Simulation summary

We ran r2SCAN on the point defect Au_Ag in Ag3Sn (space group Pm-3m, No. 221) (1 in 24) and found that its lattice parameter a is 4.227 angstrom, its mean distance between the dopant and its 12 nearest neighbours is 2.989 angstrom and its relative change in volume per atom is 0.019 %.
When Mg substituting for In (site 3 of 5) in Ca3In12Sn (space group P4/mmm) (1 in 24) is calculated with r2SCAN, the lattice parameter a is 4.675 angstrom, the lattice parameter c is 18.99 angstrom, the mean distance between the dopant and its 12 nearest neighbours is 3.271 angstrom and the relative change in volume per atom is -0.426 %.
When O substituting for N in Hf4CN (space group I41md) (1 in 6) is calculated with r2SCAN, the lattice parameter a is 7.587 angstrom, the lattice parameter c is 6.592 angstrom, the mean distance between the dopant and its 6 nearest neighbours is 2.263 angstrom and the relative change in volume per atom is -0.074 %.
We ran r2SCAN on the point defect Ag_Zn (site 4 of 6) in MgZn3S2Se2 (space group P3m1, No. 156) (1 in 18) and found that its lattice parameter a is 3.951 angstrom, its lattice parameter c is 26.08 angstrom, its mean distance between the dopant and its 4 nearest neighbours is 2.551 angstrom and its relative change in volume per atom is 0.555 %.
When the point defect Cu_Sn in Ta3Sn (space group Pm-3n, No. 223) (1 in 8) is calculated with r2SCAN, the lattice parameter a is 5.273 angstrom, the mean distance between the dopant and its 12 nearest neighbours is 2.886 angstrom and the relative change in volume per atom is -1.128 %.
We ran r2SCAN on the point defect Hf_Y (14-fold site) in Y3ZrRh4 (space group P4/mmm, No. 123) (1 in 12) and found that its lattice parameter a is 3.353 angstrom, its lattice parameter c is 13.71 angstrom, its mean distance between the dopant and its 14 nearest neighbours is 3.072 angstrom and its relative change in volume per atom is -0.815 %.
When the point defect Zn_Ta in trirutile NiTa2O6 (1 in 8) is calculated with r2SCAN, the lattice parameter a is 4.684 angstrom, the lattice parameter c is 9.038 angstrom, the mean distance between the dopant and its 6 nearest neighbours is 2.086 angstrom and the relative change in volume per atom is -2.657 %.
We ran r2SCAN on Zn12In (space group C2/m) and found that its lattice parameter a is 10.28 angstrom, its lattice constant b is 8.926 angstrom and its lattice parameter c is 5.092 angstrom.
We ran r2SCAN on CoGa2 (space group Fddd) and found that its lattice parameter a is 4.727 angstrom, its lattice constant b is 8.793 angstrom and its lattice parameter c is 16.20 angstrom.
We ran PBEsol on ZrMnRh2 (space group Fm-3m) and found that its lattice parameter a is 6.268 angstrom, its density is 9.492 g cm⁻³, its avg. NN distance rNN is 2.714 angstrom and its min. internuclear distance is 2.714 angstrom.
When Si substituting for Bi in LaYBi2 (space group R-3m) (1 in 14) is calculated with r2SCAN, the lattice parameter a is 4.574 angstrom, the lattice parameter c is 22.33 angstrom, the mean distance between the dopant and its 6 nearest neighbours is 3.071 angstrom and the relative change in volume per atom is -1.422 %.
When the point defect Ag_V in L12 VIr3 (1 in 8) is calculated with r2SCAN, the lattice parameter a is 3.821 angstrom, the mean distance between the dopant and its 12 nearest neighbours is 2.764 angstrom and the relative change in volume per atom is 0.892 %.
We ran r2SCAN on the point defect In_B in NaBTiO4 (space group I-4, No. 82) (1 in 5) and found that its lattice parameter a is 4.916 angstrom, its lattice parameter c is 7.716 angstrom, its mean distance between the dopant and its 4 nearest neighbours is 2.024 angstrom and its relative change in volume per atom is 5.743 %.
When the point defect Te_I in ZrI3 (space group P6_3/mcm, No. 193) (16.7% Te) is calculated with r2SCAN+D3(BJ), the lattice parameter a is 7.279 angstrom, the lattice parameter c is 6.726 angstrom, the mean distance between the dopant and its 2 nearest neighbours is 2.778 angstrom and the relative change in volume per atom is 0.769 %.
We ran r2SCAN on the point defect P_Ru in rutile-type RuO2 (6.25% P) and found that its lattice parameter a is 4.465 angstrom, its lattice parameter c is 3.073 angstrom, its mean distance between the dopant and its 6 nearest neighbours is 1.748 angstrom and its relative change in volume per atom is -1.764 %.
We ran r2SCAN on the point defect Rh_Ga in zinc blende GaN (space group F-43m, No. 216) (1 in 16) and found that its lattice parameter a is 4.515 angstrom, its mean distance between the dopant and its 4 nearest neighbours is 2.059 angstrom and its relative change in volume per atom is 1.133 %.